Calculated properties

Compound; System; Method; Remark; Result
RuCp2 adsorbed on amorphous Si3N4 with 4.3 F and 4.3 NH per nm²; coverage 0.86 per nm², intact; ωB97M-V//r2SCAN+rVV10; "not checked against measurements; one small patch, and a learned potential made the glass; the surface is metastable, as it has a lower form"; adsorption energy E_ads (negative = exothermic) -0.72 eV
Co(CO)₃(NO)(ads) on (Co,Si)-terminated CoSi(100) with H preadsorbed at 12.8 nm⁻²; 1.17 nm² cell; optB88-vdW//rev-vdW-DF2; "the same calculation in rev-vdW-DF2 missed its lab check on clean surfaces; the layer rearranges into a higher form than its reference, and a lower one may exist; an adsorbed state may be short-lived; it may split as it lands"; E_ads (negative if bound) -0.65 eV
Rh(100) with adsorbed CH₃CH₂CH₃; -; optB88-vdW//rev-vdW-DF2; the same calculation in rev-vdW-DF2 missed its lab check; "E_ads (negative if bound) -0.51 eV; formation energy relative to CH₄(g) and H₂(g) 0.83 eV"
HI on a tetragonal MoSi₂(110) surface terminated by both Mo and Si atoms; -; r2SCAN+rVV10//rev-vdW-DF2; the same calculation in rev-vdW-DF2 missed its lab check; E_ads (negative if bound) -0.83 eV
AlI3 adsorbed on Al/Sc-terminated Al3Sc(111) precovered with 5.2 I per nm²; 1.16 nm² cell; rev-vdW-DF2; "this method missed its lab check on clean surfaces; an adsorbed state may be short-lived"; "E_ads (negative if bound) -0.73 eV; ΔΔE_ads vs. clean surface (positive = weaker binding) 1.79 eV"
Ir(C₂H₄)₂(O2C5H7) adsorbed on O-precovered Ir(111) at 7.4 O nm⁻²; 1.61 nm² cell, acac: acetylacetonate; r2SCAN+rVV10//rev-vdW-DF2; the same calculation in rev-vdW-DF2 missed its lab check on clean surfaces; E_ads (negative if bound) -2.29 eV
O₂ on a GaN(101̄0) slab terminated by one NH₂ per top Ga atom and one H per top N atom; coverage 1.01 per nm², intact; RPBE-D3//r2SCAN+rVV10; not checked against measurements; adsorption energy E_ads (negative = exothermic) -0.12 eV
CH₃(ads) on TiSi₂(111) (C54 phase, Si termination) with a precoverage of 8.8 Si/nm²; 1.36 nm² cell; r2SCAN+rVV10//rev-vdW-DF2; the same calculation in rev-vdW-DF2 missed its lab check on clean surfaces; "E_ads (negative if bound) -2.51 eV; ΔΔE_ads vs. clean surface (positive = weaker binding) -0.43 eV"
N₂ adsorbed on the MeCp-precovered Ru(0001) surface (1.9 MeCp/nm²); 1.59 nm² cell; RPBE//rev-vdW-DF2; the same calculation in rev-vdW-DF2 missed its lab check on clean surfaces; E_ads (negative if bound) -0.22 eV
AlMe2(OiPr) adsorbed on bare TiN(111), ending in Ti; coverage 1.08 per nm², intact; r2SCAN+rVV10; "this method missed its lab check; the program warned about an electronic state; the slab's magnetism is unchecked; the slab's magnetism is probably much exaggerated; counts from the monomer, though the vapour can be largely dimers; at best metastable, as a reacted form is lower in r2SCAN+rVV10"; adsorption energy E_ads (negative = exothermic) -2.96 eV
Co(iPr-amd)2 adsorbed on Si-terminated CoSi2(111) precovered with 4.0 I per nm²; 1.49 nm² cell, iPr-amd: N,N'-diisopropylacetamidinate; rev-vdW-DF2; this method missed its lab check on clean surfaces; E_ads (negative if bound) -1.57 eV
NiCp(NO) adsorbed on Ni-terminated δ-Ni2Si(100) (axes b < a < c) precovered with 3.8 Cl per nm²; 1.05 nm² cell; optB88-vdW//rev-vdW-DF2; "the same calculation in rev-vdW-DF2 missed its lab check on clean surfaces; the layer rearranges into a higher form than its reference, and a lower one may exist; an adsorbate's ring lies on the surface, and has nearly left its metal"; "E_ads (negative if bound) -2.58 eV; ΔΔE_ads vs. clean surface (positive = weaker binding) 0.29 eV"